{"compound": "CoNiSi4", "space_group": "P4/mmm", "system": "interstitial F", "method": "r2SCAN meta-GGA", "volume that one added F atom takes up [Å³]": 14.6, "change of the cell's net moment with one F atom added [μB]": 0.00}
{"compound": "CaGd4O7", "space_group": "P-1", "system": "interstitial F", "method": "r2SCAN meta-GGA", "volume that one added F atom takes up [Å³]": 0.8, "change of the cell's net moment with one F atom added [μB]": -0.88}
{"compound": "La2Sc2O5", "space_group": "Imma", "system": "interstitial F", "method": "r2SCAN meta-GGA", "volume that one added F atom takes up [Å³]": 3.9, "change of the cell's net moment with one F atom added [μB]": 0.00}
{"compound": "Mg2ZnTe3", "space_group": "Cc", "system": "interstitial F", "method": "r²SCAN+rVV10", "volume that one added F atom takes up [Å³]": -4.0, "change of the cell's net moment with one F atom added [μB]": 0.00}
{"compound": "Cu8Si", "space_group": "I4/mmm", "system": "interstitial F", "method": "r2SCAN meta-GGA", "volume that one added F atom takes up [Å³]": 16.0, "change of the cell's net moment with one F atom added [μB]": 0.00}
{"compound": "YTa3N6", "space_group": "P21/m", "system": "interstitial F", "method": "r2SCAN meta-GGA", "volume that one added F atom takes up [Å³]": 14.8, "change of the cell's net moment with one F atom added [μB]": 0.00}
{"compound": "Mg2As2O7·2H2O", "space_group": "P21/c", "system": "interstitial F", "method": "r2SCAN meta-GGA", "volume that one added F atom takes up [Å³]": 7.5, "change of the cell's net moment with one F atom added [μB]": 0.99}
{"compound": "MgTa2N4", "space_group": "Cmcm", "system": "interstitial F", "method": "r2SCAN meta-GGA", "remark": "with one N atom pushed out of its site", "volume that one added F atom takes up [Å³]": 12.2}
{"compound": "LaIrO3", "space_group": "Pnma", "system": "interstitial F", "method": "r2SCAN meta-GGA", "volume that one added F atom takes up [Å³]": 2.9, "change of the cell's net moment with one F atom added [μB]": 0.00}
{"compound": "Pd6Al5", "space_group": "Immm", "system": "interstitial F", "method": "r2SCAN meta-GGA", "volume that one added F atom takes up [Å³]": 7.6, "change of the cell's net moment with one F atom added [μB]": 0.00}
{"compound": "ordered ZnSnSb1.5P0.5", "space_group": "C2", "system": "interstitial F", "method": "r²SCAN+rVV10", "volume that one added F atom takes up [Å³]": -0.1, "change of the cell's net moment with one F atom added [μB]": 0.00}
{"compound": "Cu5Ge2", "space_group": "Cmcm", "system": "interstitial F", "method": "r2SCAN meta-GGA", "volume that one added F atom takes up [Å³]": 14.2, "change of the cell's net moment with one F atom added [μB]": 0.00}